Crystal; Symmetry; Functional; Highest polar longitudinal optical phonon frequency [cm-1]
ZnBaGeSe4; Ama2; r²SCAN and r²SCAN+rVV10; 305
scandium zirconium oxide (Sc2Zr8O19); P-4m2; DFT (r2SCAN); 738
Ga4CdSb4Se; R3m; r²SCAN and r²SCAN+rVV10; 254
Ga2SeS2; Cc; DFT (r2SCAN); 422
NiMn2O8; P-3; r²SCAN+U+rVV10 and HSE06; 1068
InAsS4; I-4; r²SCAN and r²SCAN+rVV10; 427
MnZrF6·5H2O; C2; r²SCAN+U+rVV10 and HSE06; 3682
Ca4Sb2S; I-42d; r²SCAN and r²SCAN+rVV10; 257
cesium iodate; R3m; DFT (r2SCAN); 806
indium monoselenide; C2/m; r²SCAN and r²SCAN+rVV10; 211
FeTiTaO6; P42nm; r²SCAN+U and HSE06; 816
Ca2LaVN4; Pmn21; DFT (r2SCAN); 810
cesium silver niobium sulfide (Cs2AgNbS4); Fddd; r²SCAN and r²SCAN+rVV10; 440
K3B3O4(OH)4·2H2O; Cmc2_1; DFT (r2SCAN); 3509
AlBa2GeP; P2_1/m; r²SCAN and r²SCAN+rVV10; 463
AuInSe2; I-42m; r²SCAN and r²SCAN+rVV10; 239
NiZnP4O12; C2/c; r²SCAN+U and HSE06; 1372
C14H24FeKN8; I4/m; r²SCAN+rVV10 and HSE06; 3196
Hg4OF6; P63mc; DFT (r2SCAN); 520
cesium platinum uranium sulfide (Cs2Pt3US6); Fmmm; r²SCAN+rVV10 and PBEsol+U; 346
niobium mononitride; I4_1md; DFT (r2SCAN); 564
Ba3Y2Cu2PtO10; C2/m; r²SCAN and HSE06; 669
In3AsSe3; Cm; r²SCAN and r²SCAN+rVV10; 253
lanthanum indate; P6_3/mmc; DFT (r2SCAN); 631
yttrium chromate(V); I4_122; r²SCAN+U and HSE06; 946
yttrium silver copper oxide (Y2AgCuO4); P-6m2; DFT (r2SCAN); 730
zinc scandium vanadium oxide (ZnSc2VO6); P1; r²SCAN+U and HSE06; 821
BaY2O4; Cmcm; DFT (r2SCAN); 600
KZrSnF7; Pmna; DFT (r2SCAN); 561
Bi2ZnPdO6; R3; DFT (r2SCAN); 617
palmierite-type barium orthovanadate; -; DFT (r2SCAN); 935
SrMo2O12As2; P2_1/c; DFT (r2SCAN); 1001